How well do first-principles methods describe LuFe2B2 (I4/mmm)?

Lattice constant c. Calculations give 9.253 Å with GGA-PBE. Measurements give 9.288 Å (ThCr2Si2 type, 298 K).

Lattice constant a. Calculations give 3.459 Å with GGA-PBE. Experiment gives 3.499 Å (ThCr2Si2 type, 298 K).